DFT results

| Compound | System | Functional | Remark | net Bader charge of the zinc atom in the ground state [e] | QTAIM charge of Zn in the presence of the core hole, including the hole's charge [e] |
|---|---|---|---|---|---|
| (0001) face of wurtzite-structure ZnO after hydroxylation, carrying 5.6 OH bridges per nm² | surface Zn atom (bonded to 3 O, and to F of the adsorbate; 1.5 Å below the adsorbate-free surface's top heavy atom) beside the adsorbed product of the step O-H* + WF6 → O-WF5* + HF, coverage 0.92 per nm² | r²SCAN on r²SCAN+rVV10 geometries | the slab has an unscreened polarization field; the product may have lower forms | 1.31 | 1.91 |